Simulation summary

Compound  System  Theory  Remark  Result
diffusion of Mg along the Σ9 (221)[1-10] symmetric tilt grain boundary of fcc Cu  -  r²SCAN  this method missed its lab check; may depend on the cell's width  migration barrier of the Mg interstitial or interstitialcy (along [1-10]) 0.59 eV; migration barrier of the Mg interstitial or interstitialcy (along [11-4]) 0.87 eV
amorphous ternary oxide containing indium and zinc in a mole ratio of 1 to 5  Zn atom (bonded to 4 O; 3.82 Å from the defect) at an O vacancy holding two H (charge +2; as one H on metal and a hydroxyl; the missing O was bonded to 4 Zn; nearest metals Zn at 1.9 Å, Zn at 2.0 Å, Zn at 2.2 Å, Zn at 2.4 Å and Zn at 2.7 Å)  HSE06 on r²SCAN geometries  such values missed their lab check; a learned potential made the glass  quadrupole coupling C_Q of ⁶⁷Zn 37.4 MHz